Calculated properties

amorphous Ga-Zn oxide (Ga:Zn = 1:5), Zn atom (neighbours O at 1.89, 1.94 and 2.07 Å; H at 1.66 Å; nearest metal Zn at 2.73 Å; 1.66 Å from the defect) at an O vacancy holding one H (charge +1; as H on metal; the missing O was bonded to 4 Zn; nearest metals Zn at 1.9 Å, Zn at 2.0 Å, Zn at 2.0 Å, Zn at 2.4 Å and Zn at 3.1 Å) by HSE06 on r²SCAN geometries (remark: such values missed their lab check; a learned potential made the glass) => nuclear quadrupole coupling constant C_Q of ⁶⁷Zn 22.2 MHz, EFG asymmetry parameter η 0.87
amorphous In-Zn oxide (In:Zn = 1:2), Zn atom (bonded to 4 O; 2.88 Å from the defect) at an O vacancy holding one H (charge -1; as H on metal; the missing O was bonded to 2 In and 2 Zn; nearest metals Zn at 1.9 Å, In at 2.1 Å, Zn at 2.4 Å, In at 2.5 Å and Zn at 2.9 Å) by HSE06 on r²SCAN geometries (remark: such values missed their lab check; a learned potential made the glass; it may ionize in a larger cell; metals trap two of the electrons, and in HSE06 such forms are almost never as stable as charge +1; includes a lasting rearrangement of the glass) => nuclear quadrupole coupling constant C_Q of ⁶⁷Zn 21.0 MHz
amorphous Ga-Zn oxide (Ga:Zn = 1:2), Zn atom (bonded to 4 O; 2.83 Å from the defect) at interstitial H (charge -1; as H on metal; nearest metals Zn at 1.7 Å, Ga at 1.8 Å, Ga at 2.7 Å, Zn at 2.8 Å and Zn at 3.0 Å) by HSE06 on r²SCAN geometries (remark: such values missed their lab check; a learned potential made the glass; usually not the lowest form at this charge; includes a lasting rearrangement of the glass) => nuclear quadrupole coupling constant C_Q of ⁶⁷Zn -20.1 MHz
amorphous GaZnO_x (Ga/Zn = 1/1), Zn atom (bonded to 4 O; 3.60 Å from the defect) at interstitial H (charge -1; as a hydroxyl; nearest metals Zn at 2.4 Å, Ga at 2.5 Å, Ga at 2.6 Å, Zn at 2.6 Å and Ga at 2.9 Å) by DFT-r2SCAN (remark: such values missed their lab check; a learned potential made the glass; metals trap two of the electrons) => nuclear quadrupole coupling constant C_Q of ⁶⁷Zn -16.2 MHz, EFG asymmetry parameter η 0.89